| formula | symmetry | system | functional | result |
|---|---|---|---|---|
| rutile SnO2 | P42/mnm | Cd on Sn's site, charge 0, spin 1, about D2h symmetry, nucleus: Cd with 6 O at 2.12 to 2.15 Å, part of the defect, 2.15 Å from the atom with the most spin | HSE06 | net spin within the atom's Voronoi cell 0.236 electrons; s contribution to the site's PAW-sphere spin magnetisation -0.038 electrons; atomic p spin population ρp (PAW sphere) -0.040 electrons; d contribution to the site's PAW-sphere spin magnetisation 0.300 electrons; f-orbital spin population in the atom's PAW sphere -0.001 electrons |
| zinc-blende gallium arsenide | F4̄3m | complex formed by H in an interstitial position and a substitutional S impurity at the As site, charge 0, C3v symmetry, local vibrational mode: the highest of 4, mainly a stretch of Ga-H | r2SCAN | fraction of the mode's kinetic energy localized on the defect's H atom 0.99; angle between ⟨111⟩ and the displacement of the defect H atom 0 degrees |